## ZrTiN2 [P-6m2], (11-20) surface, 6.1 Å film
PET-OMat-S (machine-learned potential) results
surface formation energy: 2.0 J m-2

## AgCuAl [Imm2], (100) surface, 7.6 Å film
GGA-PBEsol results
surface formation energy: 1.5 J m-2

## (110) body-centered cubic potassium surface, 14.8 Å thin film
DFT-LDA results
remark: doubtful: it includes the strain energy of another functional's geometry
surface formation energy: 0.1 J m-2
measured: K (bcc, Im-3m): mean surface energy 0.149 J/m²

## (100) Ni$_2$GaSb surface [Pmn2$_1$, orthorhombic], 5.5 Å thin film
GGA-PBEsol results
surface formation energy: 1.4 J m-2

## (110) chalcopyrite magnesium silicon nitride surface, 6.5 Å thin film
PET-OMAD-S (machine-learned potential) results
surface formation energy: 2.2 J m-2

## (001) NiAu surface [C2/m, monoclinic], 12.9 Å thin film
CHGNet 0.3.0 (machine-learned potential) results
surface formation energy: 0.8 J m-2

## (110) Hf$_2$Ta$_3$ surface [C2/m, monoclinic], 8.8 Å thin film
DFT-LDA results
surface formation energy: 2.6 J m-2

## silver diphosphide (AgP$_2$) [P2$_1$/c, monoclinic], (001)-oriented surface, 7.1 Å thin film
GGA-PBEsol results
surface formation energy: 1.1 J m-2

## (110) Ru$_2$PtNi$_2$Al$_5$ surface [P4/mmm, tetragonal], 6.4 Å thin film
r²SCAN results
surface formation energy: 1.8 J m-2

## (110) α-cesium chloride surface, 14.1 Å thin film
RPBE results
remark: doubtful: it includes the strain energy of another functional's geometry
surface formation energy: 0.1 J m-2

## zinc-blende GaN [F-43m], (110) surface, 8.0 Å film
Stillinger-Weber (force field) results
surface formation energy: 2.4 J m-2

## rutile SnO2 [P42/mnm], (100) surface, 4.8 Å film
rigid-ion Morse (force field) results
surface formation energy: 2.2 J m-2